Within B2GP-PLYP-D3(BJ)//ωB97X-D3(BJ), the process CF2BrI(g) + e⁻ → CFBrI(g) + F⁺(g) + 2e⁻ (remark: this method's mean absolute error is over its lab check's limit) is found to have a thermochemical threshold energy at 0 K of 22.04 eV.

Within r²SCAN+rVV10//rev-vdW-DF2, SiCH3* → CH3* + Si* on Ir(111) (remark: not checked against measurements) is found to have a reaction energy (each species adsorbed separately) of 0.84 eV.

S substituting for Al at the metastable form of the coincidence interface of Al-terminated θ-CuAl2(001) with N-terminated WC-type TaN(0001) (one solute atom per 1.08 nm², matched at 3:15 surface cells, rotated by 15°, TaN strained by 0.1% and -3.7%) was studied in DFT (PBEsol) (remark: not checked against measurements; an idealized interface, with no sites tried inside the TaN; the clean interface may be only metastable; a lower structure may exist), where its segregation energy from a substitutional site in bulk CuAl2 (negative if bound) (most stable site) equals -1.04 eV.

Within rev-vdW-DF2, the platinum iodide Pt3I8 (P41212, #92) (remark: not checked against measurements) is found to have a harmonic enthalpy of formation at 298 K (from solid Pt and I2 gas at 1 bar) of -0.399 eV/atom.

The reaction O-H* + SiMe3(NC4H8) → O-SiMe2(NC4H8)* + CH4 (first ligand exchange) on α-cristobalite SiO2(101) with 4.9 single silanols per nm² (1.63 nm² cell) was studied in r²SCAN+rVV10, where its zero-point correction to the activation barrier (from the adsorbed state) equals -0.03 eV, its zero-point correction to the transition-state energy (relative to the separated reactants) equals -0.03 eV, its zero-point correction to the adsorption energy before reaction equals 0.00 eV and its zero-point correction to the reaction energy (from the separated reactants to the separated products) equals -0.03 eV.

A full inhibitor layer of butanethiol (bound by BuSH + OH* → C4H9S* + H2O) on a-WO3 with 4.1 OH/nm² (W native oxide model) (1.46 nm² cell, 4.1 molecules per nm²) was studied in r²SCAN+rVV10 (remark: one patch of a glass that a learned potential made; the full layer is unfavourable at 200 °C and 100 Pa; this layer may not form), where its highest occupied level of the slab (relative to vacuum) equals -5.44 eV and its lowest unoccupied level of the slab (relative to vacuum) equals -4.15 eV.

The reaction SiH3Cl(g) → SiH3* + Cl* (dissociative adsorption) at two bonded surface atoms (bare Si and bare Si) on otherwise H-passivated Si(110) surface (1.25 nm² cell) was studied in r²SCAN+rVV10, where its Si-Si distance at the transition state (a bond that the reaction forms) equals 2.98 Å, its Cl-Si distance at the transition state (a bond that the reaction forms) equals 2.33 Å, its Si-Cl distance at the transition state (a bond that the reaction breaks) equals 2.24 Å and its lower bound on the transition state's imaginary frequency equals 135 cm-1.

A neutral In atom on Si's site in clean Si(001)-(2×1) capped with a single atomic layer of Ge (2.36 nm² cell) was studied in rev-vdW-DF2//r²SCAN+rVV10 (remark: r2SCAN+rVV10 missed its lab check; may include the trapping of the dopant's carrier), where its segregation energy from the ninth atomic layer to the second atomic layer (negative if favourable) equals -0.96 eV, its segregation energy from the ninth atomic layer to the third atomic layer (between the dimer rows) (negative if favourable) equals -0.49 eV, its segregation energy from the ninth atomic layer to the third atomic layer (under a dimer row) (negative if favourable) equals -0.68 eV, its segregation energy from the ninth atomic layer to the fourth atomic layer (between the dimer rows) (negative if favourable) equals -0.37 eV and its segregation energy from the ninth atomic layer to the sixth atomic layer (negative if favourable) equals -0.09 eV.

An In atom (bonded to 6 O at 2.11 to 2.21 Å) in a-InGaZnO (In:Ga:Zn = 2:1:1) (defect-free, quenched sample 5) was studied in HSE06 on r²SCAN geometries (remark: such values missed their lab check, which had only other elements; a learned potential made the glass), where its quadrupole coupling C_Q of ¹¹⁵In equals 120 MHz.

Within PBE0-D3(BJ)/SMD//B3LYP-D4, the breaking of the Si-Ge bond in a cluster model of SiGe, Si(GeH3)F2-GeH3, on reaction with HF2⁻ in the aqueous phase (3 further explicit waters, etchant at 1 mol/L, associative path) (remark: this method missed its lab check; in ωB97M-V/SMD it lies below a neighboring minimum, so is no barrier from that side) is found to have a Gibbs energy of the first transition state relative to the separated reactants (Si-F forms, 25 °C) of 27.0 kJ/mol.

Within DFT (r2SCAN), silicon (space group Fd-3m) substitutionally doped with boron to 3.9×10²⁰ atoms/cm³ (0.781 atomic percent) (periodic array of neutral dopants, at the undoped r2SCAN lattice, site symmetry -43m) (remark: not checked against measurements) is found to have a mean nearest-neighbor distance of B of 2.093 Å, a displacement of B from the lattice site of 0.00 Å and a mean nearest-neighbor distance of the replaced atom in the undoped host of 2.357 Å.

Within PBE0-D3(BJ), the gas-phase reaction GaHF2 → GaF2 + H (remark: not checked against measurements) is found to have a bond dissociation enthalpy at 298 K of 321.7 kJ/mol and a reaction entropy at 298 K and 1 bar of 116 J/(mol K).

Within DFT (r2SCAN), a Ga atom (bonded to 4 O; 3.46 Å from the defect) at interstitial H (charge -1; as H on metal; nearest metals Ga at 1.6 Å, In at 2.2 Å, Zn at 2.5 Å, In at 3.4 Å and Ga at 3.5 Å) in a-InGaZnO (In:Ga:Zn = 1:1:4) (remark: not checked against measurements; a learned potential made the glass; usually not the lowest form at this charge; includes a lasting rearrangement of the glass; without the cell's charged background, about 0.2 eV higher per unit of positive charge; with the core hole its sign may differ) is found to have an initial-state Ga 1s binding-energy shift (relative to its element's mean in the defect-free film) of -0.06 eV and an initial-state Ga 1s binding-energy shift (relative to the same atom without the defect) of 0.03 eV.

Within CCSD(T)//ωB97X-D3(BJ), the gas-phase dissociation AlHMe2 → AlMe2 + H (remark: not checked against measurements) is found to have a bond dissociation energy at 0 K of 3.64 eV.

monoclinic (P21/c) HfO2 with In on 6.25% of the cation sites and Ta on 6.25% of the cation sites (stress-free, one quasi-random Hf28In2Ta2O64 cell) was studied in hybrid DFT (HSE06) (remark: not checked against measurements), where its shortest edge of the pseudocubic cell equals 5.124 Å, its middle edge of the pseudocubic cell equals 5.167 Å and its longest edge of the pseudocubic cell equals 5.304 Å.

Within r²SCAN+rVV10, a free-standing (101)-cut membrane of rutile-structured GeO2 (P42/mnm) comprising 7 cationic layers (bare) (remark: not checked against measurements) is found to have a surface energy (mean of both faces) of 2.06 J/m², an energy relative to the bulk rutile (P42/mnm) phase of 426.6 meV per cation and a magnitude of the difference between its faces' vacuum levels of 0.01 eV.

Ge at an interstitial site (Ge_i) in HZO (HfZrO4) (Pc, #7) (an ordered alloy, in the lowest form on its migration path) was studied in DFT (r2SCAN) (remark: a rival form or path lies close; not checked against measurements), where its relaxation volume (charge +4, Fermi level at the valence band top) equals 22.5 Å³ and its relaxation volume (charge +4, Fermi level at the conduction band bottom) equals 30.8 Å³.

the reaction Nb(O)H⁺(g) → NbO⁺(g) + H(g) was studied in ωB97M-V//ωB97X-D3(BJ) (remark: not checked against measurements), where its dissociation energy at 0 K equals 2.22 eV.

Within optB88-vdW//rev-vdW-DF2, the reaction Sc(cyclo[CCHCHCHCH])Cp2* → ScCp2* + cyclo[CCHCHCHCH]* on Al/Sc-terminated Al3Sc(111) (remark: this method puts whole depositions too far uphill; the surface itself rearranges) is found to have a reaction energy (each species adsorbed separately) of 0.25 eV.

Within r²SCAN+rVV10, perovskite SrTiO3 with 1 Hf for Ti in 4 formula units (stress-free, space group P1, pseudocubic axes a ≤ b ≤ c) (remark: this method missed its lab check; the cell is polar, so this may be a frozen ferroelectric's response; its symmetry isn't settled; omits the quantum motion that keeps real SrTiO3 non-polar) is found to have a soft-mode frequency along a of 68 cm-1, a soft-mode frequency along b of 68 cm-1, a soft-mode frequency along c of 168 cm-1, a soft-mode share of the ionic permittivity along a of 0.45, a soft-mode share of the ionic permittivity along b of 0.46 and a soft-mode share of the ionic permittivity along c of 0.21.

Within hybrid DFT (HSE06), a Si dangling bond (backed by three O) with added OH near the interface of SiO2 on Si(001) (3.1 Å into the amorphous SiO2 from interface 1) (remark: one site in one model; the site was built around H, so may be tight; a lower structure may be missing; not checked against measurements) is found to have a passivation reaction energy (negative if exothermic) exchanging atoms with O2 molecules and H2 molecules (Fermi level at mid-gap of Si) of -5.73 eV and a passivation reaction energy (negative if exothermic) from H2O, releasing 1/2 H2 (Fermi level at mid-gap of Si) of -3.12 eV.

Within r²SCAN+rVV10, monoclinic (P21/c) ZrO2 with Gd on 6.25% of the cation sites and Ta on 6.25% of the cation sites (stress-free, one quasi-random Zr28Gd2Ta2O64 cell) (remark: not checked against measurements) is found to have a Hill bulk modulus of 159 GPa and a Hill shear modulus of 90 GPa.

Within r²SCAN + T-matrix and Boltzmann transport, Zr on the Al site (ZrAl) in wurtzite aluminum nitride (P63mc, #186) (neutral, 1 unpaired electron, 1e20 defects/cm³, averaged over directions) (remark: this method missed its lab check; leaves out scattering by the defect's spin or reorientation; the change in the bonds probably reaches beyond the atoms calculated; the force constants are rough) is found to have a lattice thermal conductivity at 300 K (with only the defect's mass change) of 162 W/(m K) and a lattice thermal conductivity at 300 K (with only the defect's force-constant change) of 110 W/(m K).

Within ωB97X-D3(BJ), the entrance-channel complex of the gas-phase RhCl(CO)2 + CH3OH → Rh(CH3O)(CO)2 + HCl protolysis (singlet) is found to have an entropy at 298 K and 1 bar relative to the separated reactants of -161.9 J/(mol K) and a total Hirshfeld charge on the first reactant's atoms of -0.16 e.